DFT-r2SCAN predicts that tetragonal AgAu$_5$Ga [P4/mmm] has a single-crystal elastic constant C11 of 146 GPa, a single-crystal elastic constant C12 of 119 GPa, a single-crystal elastic constant C13 of 119 GPa, a single-crystal elastic constant C33 of 143 GPa, a single-crystal elastic constant C44 of 31.9 GPa and a single-crystal elastic constant C66 of 13.6 GPa.
r2SCAN+rVV10 predicts that C10H18I2O4Sn [C2/c] has a distance between the nearest hydrogen and carbon atoms of 1.09 angstrom, a distance between the nearest carbon and oxygen atoms of 1.23 angstrom, a distance between the nearest tin and carbon atoms of 2.15 angstrom and a distance between the nearest tin and iodine atoms of 2.84 angstrom.
r2SCAN+rVV10 gives cubic cadmium polonide [F$\bar{4}$3m] a lightness (L*) of 68, an a* of -6, a CIE b* of 4 and a colour coordinate C* (CIELAB) of 7.
DFT-r2SCAN gives tetragonal Sr$_2$Ag$_4$InGe$_3$ [P$\bar{4}$m2] a ⟨V$_{Bader}$⟩(Sr) of 19.7 Å^3, a ⟨V$_{Bader}$⟩(Ag) of 22.9 Å^3, a ⟨V$_{Bader}$⟩(In) of 23.5 Å^3 and a ⟨V$_{Bader}$⟩(Ge) of 23.5 Å^3.